Computed values

We ran r2SCAN molecular dynamics on the recoil ejection of O from the surface of chlorinated rutile TiO2(110), with 2.6 terminal Cl and 2.6 bridging Cl per nm² (kick along the outward normal to the O atom, which has 2 O-Ti bonds to the surface and lies 1.26 Å below the highest atom, 1.15 nm² cell at 0 K) (remark: not checked against measurements) and found that its threshold recoil energy is 8.29 eV and its ratio of the recoil energy threshold to the removal energy with atoms held fixed is 1.05.

When the recoil ejection of O from the surface of fluorinated α-Al2O3(0001), with 15.3 bridging F per nm², then modified (O replaced by 2 F: 0.7 per nm²) (kick along the outward normal to the O atom, which has 3 O-Al bonds to the surface and lies 4.54 Å below the highest atom, 1.37 nm² cell at 0 K) is calculated with r2SCAN molecular dynamics (remark: not checked against measurements; it probably has to squeeze past another atom), the threshold recoil energy is 24.4 eV and the ratio of the recoil energy threshold to the removal energy with atoms held fixed is 2.38.

When the recoil ejection of H from the surface of Si0.5Ge0.5(100)-(2×1):H surface (initially one H per dimer atom) with HCl added at a coverage of 2.4 nm⁻² (kick along the outward normal to the H atom, which has 1 H-Ge bond to the surface and lies 1.84 Å below the highest atom, 1.22 nm² cell at 0 K) is calculated with r2SCAN molecular dynamics (remark: not checked against measurements), the threshold recoil energy is 3.24 eV and the ratio of the recoil energy threshold to the removal energy with atoms held fixed is 1.02.

When the recoil ejection of H from the surface of clean Si(100)-p(2×2) (buckled dimers) + 6.8 HF/nm² (kick along the outward normal to the H atom, which has 1 H-Si bond to the surface and lies 1.88 Å below the highest atom, 1.18 nm² cell at 0 K) is calculated with r2SCAN molecular dynamics (remark: this method missed its lab check on differences between elements' cohesive energies), the threshold recoil energy is 3.63 eV and the ratio of the recoil energy threshold to the removal energy with atoms held fixed is 1.04.

We ran r2SCAN molecular dynamics on the recoil ejection of F from the surface of F-modified Ge(100) (4.7 F atoms/nm² added to the clean p(2×2) buckled-dimer surface) (kick along the outward normal to the F atom, which has 1 F-Ge bond to the surface and is outermost, 1.28 nm² cell at 0 K) (remark: this method missed its lab check on differences between elements' cohesive energies) and found that its threshold recoil energy is 5.10 eV and its ratio of the recoil energy threshold to the removal energy with atoms held fixed is 1.09.

We ran r2SCAN molecular dynamics on the recoil ejection of Pt from the surface of bare Pt(100) (kick along the outward normal to the Pt atom, which has 8 Pt-Pt bonds to the surface and is outermost, 1.23 nm² cell at 0 K) (remark: this method missed its lab check on differences between elements' cohesive energies) and found that its threshold recoil energy is 7.11 eV and its ratio of the recoil energy threshold to the removal energy with atoms held fixed is 1.08.

We ran r2SCAN molecular dynamics on the recoil ejection of Cl from the surface of reconstructed amorphous Si3N4 with NH2 and NH, plus 3.4 HCl per nm² (kick along the outward normal to the Cl atom, which has no covalent bonds to the surface and lies 1.36 Å below the highest atom, 1.16 nm² cell at 0 K) (remark: not checked against measurements; it's an ion on the surface but leaves neutral, so this includes moving an electron; a learned potential made the glass) and found that its threshold recoil energy is 5.44 eV and its ratio of the recoil energy threshold to the removal energy with atoms held fixed is 1.03.

We ran r2SCAN molecular dynamics on the recoil ejection of OH from the surface of hydroxylated wurtzite ZnO(0001), with 5.6 bridging OH per nm² (kick along the outward normal to the group OH as a whole, which has 3 O-Zn bonds to the surface and whose O lies 0.96 Å below the highest atom, 1.08 nm² cell at 0 K) (remark: not checked against measurements; not converged with the k-mesh; the threshold for a recoil of one of its atoms alone could be quite different) and found that its threshold recoil energy is 4.30 eV and its ratio of the recoil energy threshold to the removal energy with atoms held fixed is 1.00.